DFT results

With r2SCAN, we obtain for BaH₃Na (R3̄c) a net spin moment of 0.0 Bohr magnetons per atom.

Calculations on Ra2YPaO6 (Fm-3m) with HSE06 yield a calculated direct band gap of 5.57 eV.

Calculations on LaSiI (P-3m1) with r2SCAN yield a formation energy per atom of -1.3 eV atom⁻¹.

Calculations on As₃Cu (Im3̄m) with r2SCAN yield a calculated density of 6.74 g/cm^3, a cohesive energy Ec of 2.92 eV atom⁻¹ and a DOS at EF of 0.514 per eV per atom.